Simulation summary

[rev-vdW-DF2] CH2CH2OH adsorbed on the Pt(111) surface: shortest bond from adsorbate C to surface Pt = 2.08 Å, shortest bond from adsorbate O to surface Pt = 2.30 Å, longest C-H bond length within the adsorbate = 1.11 Å, C-C bond length within the adsorbate = 1.51 Å, C-O bond length within the adsorbate = 1.46 Å, O-H bond length within the adsorbate = 0.98 Å